When molecular O₂ trapped interstitially in an amorphous In/Ga/Zn oxide, In:Ga:Zn = 2:1:3 (at a site beside a void where it rests at charge 0 as a triplet O2 molecule, with O bonded to no metal, and O bonded to no metal) is calculated with HSE06 (relaxed in HSE06) (remark: a learned potential made the glass; not checked against measurements, and a related check on crystals missed; one site in one model), the effective two-electron correlation energy (U_eff) is -0.42 eV.
We ran r2SCAN on a Si vacancy near the interface of SiO2 on 4H-SiC(11-20) (3.8 Å into the 4H-SiC from interface 2, at a site bonded to 4 C) (remark: one site in one model; the same calculation in HSE06 missed its lab check) and found that its effective correlation energy U for defect charge q = -2 is 0.54 eV and its effective correlation energy U for defect charge q = -3 is 0.52 eV.
We ran r2SCAN on oxygen interstitial defect in amorphous In-Ga-Zn oxide of metal composition In:Ga:Zn = 2:1:2 (at a site where it rests at charge 0 as a peroxide ion, with O bonded to Zn at 1.95 Å, In at 2.14 Å, and O bonded to In at 2.17 Å, In at 2.34 Å) (remark: a learned potential made the glass; not checked against measurements, and a related check on crystals missed; a single hole may be bound too weakly; one site in one model) and found that its effective two-electron correlation energy (U_eff) is -0.55 eV.
We ran HSE06 (relaxed in HSE06) on N-doped amorphous Ga-Zn-O (one N_O, Ga:Zn = 1:5) (mean over sites) (remark: a learned potential made the glass; not checked against measurements, and a related check on crystals missed) and found that its effective two-electron correlation energy (U_eff) is 0.29 eV.
When an interstitial O2 molecule in amorphous In-Ga-Zn oxide (In:Ga:Zn = 5:1:3) (at a site beside a void where it rests at charge 0 as a triplet O2 molecule, with O bonded to no metal, and O bonded to no metal) is calculated with DD-PBE0 (remark: a learned potential made the glass; not checked against measurements, and a related check on crystals missed; one site in one model; includes a lasting rearrangement of the glass), the effective two-electron correlation energy (U_eff) is 0.53 eV.
We ran r2SCAN on interstitial H near the interface of HfO2/SiO2 on Si0.75Ge0.25(001) strained to Si (0.4 Å into the Si0.75Ge0.25 from interface 4, the lower (001) face of Si0.75Ge0.25 against SiO2, bonded to 2 Si at charge +1, bonded to 1 Si at charge -1) (remark: one site in one model; the same calculation in HSE06 missed its lab check) and found that its effective correlation energy U for defect charge q = 0 is -0.50 eV.
We ran DD-PBE0 on interstitial O in amorphous In-Ga oxide (In:Ga = 1:2) (at a site where it rests at charge 0 as a peroxide ion, with O bonded to Ga at 1.95 Å, In at 2.18 Å, and O bonded to In at 2.14 Å, In at 2.15 Å) (remark: a learned potential made the glass; not checked against measurements, and a related check on crystals missed; a single hole may be bound too weakly; one site in one model; includes a lasting rearrangement of the glass) and found that its effective two-electron correlation energy (U_eff) is -1.35 eV.
When oxygen interstitial (O_i) in amorphous In-Zn oxide with In:Zn = 1:3 (at a site where it rests at charge 0 as a peroxide ion, with O bonded to Zn at 1.94 Å, In at 2.17 Å, and O bonded to Zn at 1.98 Å, In at 2.24 Å, In at 2.63 Å) is calculated with HSE06 (remark: a learned potential made the glass; not checked against measurements, and a related check on crystals missed; a single hole may be bound too weakly; one site in one model; includes a lasting rearrangement of the glass), the effective two-electron correlation energy (U_eff) is -0.86 eV.
When near-interface O vacancy in GeO₂/Ge(001) (0.1 Å into the amorphous GeO2 from interface 2, at a site bonded to 2 Ge) is calculated with TASK (remark: one site in one model; the same calculation in HSE06 missed its lab check), the effective correlation energy U for defect charge q = -1 is -1.19 eV.
We ran r2SCAN on a near-interface H_i at the GaN(0001)/pseudomorphic Al₀.₂₅Ga₀.₇₅N interface (5.0 Å into the Al0.25Ga0.75N from interface 1, the Ga face, (0001), of GaN against Al0.25Ga0.75N, bonded to 1 N at charge +1, bonded to 1 Al + 2 Ga at charge -1) (remark: one site in one model; the same calculation in HSE06 missed its lab check) and found that its effective correlation energy U for defect charge q = 0 is -1.41 eV.
When interstitial O in amorphous In-Ga oxide (In:Ga = 1:5) (at a site where it rests at charge 0 as a peroxide ion, with O bonded to Ga at 1.96 Å, Ga at 1.98 Å, and O bonded to In at 2.06 Å, In at 2.26 Å) is calculated with HSE06 (remark: a learned potential made the glass; not checked against measurements, and a related check on crystals missed; a single hole may be bound too weakly; one site in one model), the effective two-electron correlation energy (U_eff) is -0.84 eV.
We ran HISS on interstitial H near the interface of SiO2 on Si(001) under 1.5% biaxial compression (5.7 Å into the amorphous SiO2 from interface 1, bonded to 1 O at charge +1, bonded to 1 Si at charge -1) (remark: one site in one model; the same calculation in HSE06 missed its lab check) and found that its effective correlation energy U for defect charge q = 0 is -1.12 eV.
When molecular O₂ trapped interstitially in an amorphous In/Ga/Zn oxide, In:Ga:Zn = 1:1:2 (at a site beside a void where it rests at charge 0 as a triplet O2 molecule, with O bonded to no metal, and O bonded to Zn at 2.36 Å, Zn at 2.44 Å) is calculated with HISS (remark: a learned potential made the glass; not checked against measurements, and a related check on crystals missed; one site in one model), the effective two-electron correlation energy (U_eff) is 0.04 eV.
When a Ge dangling bond back-bonded to three Ge atoms near the HfO₂/Ge(001) interface (0.6 Å into the Ge from interface 2, the lower (001) face of Ge against HfO2) is calculated with TASK (remark: one site in one model; the same calculation in HSE06 failed its lab check on Si and SiC), the effective correlation energy U for defect charge q = 0 is 0.38 eV.
We ran r2SCAN on N-doped amorphous In-Ga-O (one N_O, In:Ga = 3:1) (at an O site originally bonded to Ga at 1.93 Å, Ga at 1.93 Å, In at 2.13 Å) (remark: a learned potential made the glass; not checked against measurements, and a related check on crystals missed; a single hole may be bound too weakly; one site in one model) and found that its effective two-electron correlation energy (U_eff) is -0.46 eV.
We ran HSE06 (relaxed in HSE06) on an interstitially incorporated O₂ molecule in amorphous gallium-zinc oxide (Ga:Zn molar ratio of 1:1) (at a site beside a void where it rests at charge 0 as a triplet O2 molecule, with O bonded to no metal, and O bonded to no metal) (remark: a learned potential made the glass; not checked against measurements, and a related check on crystals missed; one site in one model) and found that its effective two-electron correlation energy (U_eff) is 0.16 eV.